{"formula": "Sm2BiO2", "sg": "I4/mmm", "xc": "DFT-r2SCAN", "nearest-neighbour Sm–O distance [Å]": 2.29, "nearest-neighbour Sm–Bi distance [Å]": 3.61}
{"formula": "Zn3WN4", "sg": "Pmn2_1", "case": "Ce_Zn, Wyckoff 2a, (x, y, z) = (0, 0.17, 0), μ_i fixed by the compound's decomposition products", "xc": "r²SCAN with HSE06 band edges", "E_f(q = +2, E_F = E_VBM) [eV]": -1.76, "E_f(q = +1, E_F = E_VBM) [eV]": -0.23, "E_f(q = 0, E_F = E_VBM) [eV]": 2.79, "E_f(q = -1, E_F = E_VBM) [eV]": 6.33}
{"formula": "lithium niobate-type ZnGeO3", "case": "V_Zn", "xc": "DFT-HSE06", "(+/2+) thermodynamic transition level above the valence band edge [eV]": 0.34, "(+/2+) thermodynamic transition level below the conduction band edge [eV]": 3.33}
{"formula": "Ba4HfTi3O12", "sg": "I4mm", "case": "(110) surface, ending in half a plane of O over Ba2Ti2O2 and, on the other side, ending in half a plane of O over Ba2HfTiO2", "xc": "DFT-r2SCAN", "γ_avg [J/m^2]": 1.30, "E − E_VBM of occupied surface states [eV]": 0.15, "average tensile surface stress (τ_11 + τ_22)/2 [N/m]": -0.2}
{"formula": "CdInSbTe", "sg": "R3m", "case": "interstitial H, in the growth that favours it most", "xc": "r²SCAN+rVV10 with HSE06 band edges", "midgap formation energy [eV]": 1.46}
{"formula": "BaGeS3", "sg": "P2_1/c", "case": "(10-1) face, BaS-terminated, with S beneath", "xc": "r²SCAN+rVV10", "surface energy σ [J/m^2]": 0.56}
{"formula": "CsNa8B21O36", "sg": "I-4", "case": "Ba_Cs", "xc": "r²SCAN with HSE06 band edges", "zero-phonon transition energy for hole capture by the q = 0 defect [eV]": 5.31, "Franck–Condon shift for hole capture at charge 0 [eV]": 0.74, "average vibrational quantum for hole capture by a center of charge 0 [meV]": 75, "classical hole capture barrier (q = 0) [eV]": 7.02, "PL peak position for radiative hole capture by the 0 charge state [eV]": 4.57, "PL FWHM (300 K, hole capture, initial charge 0) [eV]": 0.59}
{"formula": "BaCuAs", "sg": "P6_3/mmc", "case": "(10-10) face, terminated by half a plane of Ba, with CuAs beneath", "xc": "r²SCAN+rVV10", "isotropic surface stress f (tensile positive) [N/m]": -0.6}